When hafnium telluride (Hf<sub>2</sub>Te<sub>11</sub>) (space group C2/m, #12) is calculated with r²SCAN+D4, the atomic volume is 34 A^3/atom.

We ran PBEsol on strontium hafnium nitride (SrHf<sub>2</sub>N<sub>3</sub>) (space group P-3m1, #164) and found that its atomic volume is 13 A^3/atom.

When (NO<sub>2</sub>)IrF<sub>6</sub> (space group Cmmm, #65) is calculated with r²SCAN+rVV10, the atomic volume is 12 A^3/atom.

We ran r2SCAN on Ga<sub>5</sub>Al<sub>3</sub>GeO<sub>14</sub> (space group P1, #1) and found that its atomic volume is 9 A^3/atom.

When In<sub>23</sub>MoAs<sub>8</sub>Te<sub>24</sub> (space group Cm, #8) is calculated with r²SCAN+rVV10, the atomic volume is 33 A^3/atom.

When LiCu2P (space group P63/mmc) is calculated with rev-vdW-DF2, the atomic volume is 13 A^3/atom.

When titanium niobium nitride (TiNb<sub>7</sub>N<sub>12</sub>) (space group Pm, #6) is calculated with r2SCAN, the atomic volume is 10 A^3/atom.

We ran r²SCAN+rVV10 on potassium lithium vanadium telluride (KLi<sub>2</sub>VTe<sub>4</sub>) (space group I-42m, #121) and found that its atomic volume is 32 A^3/atom.

We ran r2SCAN on TlTa<sub>8</sub>W<sub>6</sub>Si<sub>14</sub>N<sub>35</sub> (space group P-6, #174) and found that its atomic volume is 12 A^3/atom.

We ran r²SCAN+rVV10 on ordered Mg<sub>0.5</sub>Cd<sub>0.5</sub>GeN<sub>2</sub> (space group Pc, #7) and found that its atomic volume is 12 A^3/atom.

When CrOF (space group Pmmn, #59) is calculated with r²SCAN+U+rVV10, the atomic volume is 11 A^3/atom.

When thorium cobalt silicide (Th<sub>2</sub>CoSi<sub>3</sub>) (space group P6/mmm, #191) is calculated with r2SCAN, the atomic volume is 20 A^3/atom.